According to DFT (PBEsol), Cu2GaAlTe4 in I-42m has an enthalpy of formation of -0.26 eV atom⁻¹.
At the vdW-DF-cx level, SrLaAg2Sn2 in P-3m1 shows an electronic DOS in a window of about ±0.2 eV centered on the Fermi energy of 0.468 states/eV per atom.